Task: estimate the PET-OMAD-S (machine-learned potential) result for KGa6 in Pm-3m, No. 221.
Answer: softest optical mode frequency at q = 0 (negative if unstable) 44.50 cm-1

Task: estimate the HSE06 hybrid DFT result for Sc2AuTl in P4/mmm, No. 123.
Answer: softest optical mode frequency at q = 0 (negative if unstable) 51.57 cm-1

Q: What does PET-OMat-S (machine-learned potential) give for ScHf2Fe9 in R-3m, No. 166?
A: The softest optical mode frequency at q = 0 (negative if unstable) is 95.24 cm-1.

Q: What does DFT (PBEsol) give for Li2SiWO6 in R3, No. 146?
A: The softest optical mode frequency at q = 0 (negative if unstable) is 148.3 cm-1, the mean high-frequency relative permittivity is 4.127, the directionally averaged long-wavelength refractive index is 2.031 and the double refraction (ne − no) is -0.324.